First-principles data

Crystal  Symmetry  Theory  Result
PdAuTeO$_{6}$  C2/c, monoclinic  r²SCAN  electrons per atom (filled shells, Te 5p) 1.3; band centre from the valence band top (filled shells, Te 5p) -6.56 eV; electrons per atom (filled shells, O 2p) 4.9; band centre from the valence band top (filled shells, O 2p) -4.05 eV
Cs2HfBr4Cl2  C2/m  r2SCAN+rVV10  electrons per atom (filled shells, Cs 5p) 6.0; band centre from the valence band top (filled shells, Cs 5p) -6.45 eV; electrons per atom (filled shells, Hf 5d) 2.5; electrons per atom (filled shells, Br 4p) 5.5; band centre from the valence band top (filled shells, Br 4p) -1.26 eV; electrons per atom (filled shells, Cl 3p) 5.5
scandium disilicide (ScSi$_{2}$)  I4$_{1}$/amd, tetragonal  r²SCAN  electrons per atom (filled shells, Sc 3d) 2.1; band centre from the Fermi level (filled shells, Sc 3d) -2.02 eV; electrons per atom (filled shells, Si 3p) 2.9; band centre from the Fermi level (filled shells, Si 3p) -3.22 eV
ScPt$_{5}$Ge  P4/mmm, tetragonal  r²SCAN  electrons per atom (filled shells, Ge 4p) 2.9; band centre from the Fermi level (filled shells, Ge 4p) -4.67 eV